Computed values

PBEsol on HSE06 geometries predicts that Li on Ga's site next to Si on Ga's site in wurtzite GaN in P63mc (charge +1, spin 1, about C1 symmetry, nucleus: Ga with 4 N at 1.93 to 1.98 Å, 1.94 Å from the atom with the most spin) (remark: the isotropic part lacks core polarization) has an isotropic ⁶⁹Ga hyperfine coupling a of -37.7 MHz and an axial ⁶⁹Ga hyperfine coupling b (A∥ = a + 2b) of 1.02 MHz.